DFT results

312 MAX phase Ti3C2Ge was studied in r²SCAN+rVV10, where its ΔHf equals -1.01 eV/atom. AlCa3O (Pm-3m) (under uniaxial strain of -0.5% in the [110] direction) was studied in HSE03 (remark: doubtful: the k-mesh, or the interpolation on it, may be too coarse), where its average volume per atom equals 22.6 Å³/atom. A15 AlV3 was studied in MACE-MPA-0 (machine-learned potential), where its lowest q = 0 optical phonon frequency ν_opt (minus sign if imaginary) equals 74.60 cm-1. ZnNa2GeCl6 (R3) was studied in PET-OMAD-S (machine-learned potential), where its ΔHf equals -1.30 eV/atom.